Computed values

When an In atom (with a share of the trapped electrons; neighbours O at 2.07 and 2.21 Å; nearest metal Ga at 2.78 Å; 3.59 Å from the defect) at interstitial H (charge -1; as a hydroxyl; nearest metals In at 2.6 Å, Ga at 2.6 Å, Ga at 3.1 Å, In at 3.3 Å and Ga at 3.4 Å) in a-InGaZnO4 at a low density of 5.53 g/cm³ is calculated with DFT-r2SCAN (remark: such values missed their lab check, which had only other elements; a learned potential made the glass; metals trap two of the electrons, and in HSE06 such forms are almost never as stable as charge +1), the nuclear quadrupole interaction constant C_Q(¹¹⁵In) is -572 MHz and the asymmetry η_Q of the quadrupole coupling tensor is 0.84.